Simulation summary

r2SCAN+rVV10 run on trigonal LiTlSnBr6 (P-31c, no. 163) finished: theoretical least direct gap = 1.81 eV, theoretical band gap with spin-orbit coupling = 1.66 eV
DFT (r2SCAN) run on monoclinic Y2Cu7Ga3 (P2/m, no. 10) finished: interband ε2 (3 eV) = 11, interband ε2 (5 eV) = 7.8
DFT (r2SCAN) run on Ca6Pd2N (P21/c) finished: bulk modulus = 37 GPa
DFT (r2SCAN) run on tetragonal MoRu3Si2 (P4/mmm, no. 123) finished: bulk modulus = 291 GPa
r2SCAN with spin–orbit coupling run on monoclinic KBeAcF6 (P2_1/m, no. 11) finished: valence spin splitting = 0.00 meV, valence spin splitting coefficient α = 0.00 eV Å, conduction spin splitting = 0.00 meV, conduction spin splitting coefficient α = 0.00 eV Å
r2SCAN+rVV10 run on orthorhombic CsYAuTe3 (Cmcm, no. 63) finished: theoretical band gap = 0.00 eV
r2SCAN+rVV10 run on monoclinic C6H5BF2O2 (P2_1/c, no. 14) finished: mean Bader charge (C) = 0.06 e, mean Bader charge (H) = 0.32 e, mean Bader charge (B) = 2.31 e, mean Bader charge (O) = -1.44 e, mean Bader charge (F) = -0.70 e
DFT (r2SCAN) run on monoclinic Ag4ZnGa5 (C2/m, no. 12) finished: reflectance (450 nm) = 68 %, reflectance (550 nm) = 77 %, reflectance (633 nm) = 79 %, reflectance (650 nm) = 79 %
DFT (r2SCAN) run on tetragonal TiRh4Al3 (P4/mmm, no. 123) finished: states at the Fermi level = 0.51 per eV per atom
DFT (r2SCAN) run on ZrTi4Se8 (R-3m) finished: bulk modulus = 56 GPa
DFT (r2SCAN) run on tetragonal TaMn4Pt15 (P4/mmm, no. 123) finished: magnetisation = 0.73 T, spin polarisation at Fermi level = 18 %
r2SCAN+U shifted to the HSE06 gap run on monoclinic Bi2NiZrO6 (P2_1/c, no. 14) finished: refractive index at 589 nm (along b) = 2.49, refractive index at 589 nm (nearly perpendicular to the ab plane) = 2.50, refractive index at 589 nm (at 8° from a) = 2.54
DFT (r2SCAN) run on Rh4Ga21 (Cmce) finished: mean Bader charge (Rh) = -1.00 e, mean Bader charge (Ga) = 0.19 e
r2SCAN+U run on monoclinic Ba2Cu5F14 (C2/c, no. 15) finished: field gradient Vzz (Ba) = 3.76 ×10²¹ V/m², field gradient's asymmetry (Ba) = 0.91, quadrupole coupling size (Ba) = 21.4 MHz, highest NQR line (Ba) = 12.1 MHz
r2SCAN+rVV10 run on rhombohedral AgScTe2 (R3m, no. 160) finished: nearest neighbours (Ag–Te) = 2.70 Å, nearest neighbours (Sc–Te) = 2.89 Å
r2SCAN+rVV10 shifted to the HSE06 gap run on SbO2H5Cl6 (C2/c) finished: refractive index at long wavelengths = 1.78, electronic permittivity = 3.18, refractive index at 589 nm = 1.83, birefringence at long wavelengths = 0.023, birefringence at 589 nm = 0.026, Abbe number = 22
DFT (r2SCAN) run on Y6Ir2Sn (Immm) finished: permittivity at 633 nm (ε1) = 1.2, permittivity at 633 nm (ε2) = 19
r2SCAN+U+rVV10 run on monoclinic CeMn2I8 (C2/m, no. 12) finished: band centre from the valence band top (filled shells, I 5p) = -1.52 eV
DFT (r2SCAN) run on Mg2Zr3Rh3 (P63/mcm) finished: interband ε2 (0.5 eV) = 85, interband ε2 (0.75 eV) = 58, interband ε2 (1 eV) = 35, interband ε2 (1.25 eV) = 38, interband ε2 (1.5 eV) = 26, interband ε2 (2 eV) = 23
DFT (r2SCAN) run on monoclinic IrBiAs (P2_1/c, no. 14) finished: electrons per atom (filled shells, As 4s) = 1.7, band centre from the valence band top (filled shells, As 4s) = -11.46 eV, electrons per atom (filled shells, As 4p) = 3.4, band centre from the valence band top (filled shells, As 4p) = -3.89 eV
DFT (r2SCAN) run on orthorhombic LaNiSn (Pnma, no. 62) finished: states at the Fermi level per eV per atom of its element (La 5d) = 0.57, states at the Fermi level per eV per atom of its element (La 4f) = 0.083, states at the Fermi level per eV per atom of its element (Ni 3d) = 0.69, states at the Fermi level per eV per atom of its element (Sn 5s) = 0.024, states at the Fermi level per eV per atom of its element (Sn 5p) = 0.55
DFT (r2SCAN) run on orthorhombic TaIrZn (Cmcm, no. 63) finished: interband ε2 (3 eV) = 18, interband ε2 (5 eV) = 12
DFT (r2SCAN) run on orthorhombic Hf4Al11Si (Pmmm, no. 47) finished: width of hyperbolic range = 0.00 eV, mean interband ε2 from 800 to 2500 nm = 29
DFT (r2SCAN) run on orthorhombic LaMg7Al5 (Imm2, no. 44) finished: nearest neighbours (Al–Al) = 2.80 Å, nearest neighbours (Mg–Al) = 2.85 Å, nearest neighbours (Mg–Mg) = 2.91 Å, nearest neighbours (La–Mg) = 3.39 Å